First-principles data

According to HSE06, a (0001)-oriented surface of hexagonal Co3PtNi3 in No. 176 (t_film = 8.2 Å) has a DOS within ~0.2 eV of EF of 0.238 states/eV per atom, a DOS spin polarization near EF of 1.67 % and a max. atomic spin moment ms of 2.347 μ_B.

At the r2SCAN+D3(BJ) level, a two-dimensional crystal of monoclinic WMo2ReS8 in No. 8 (number of layers: 1) shows a DOS within ~0.2 eV of EF of 0.304 states/eV per atom.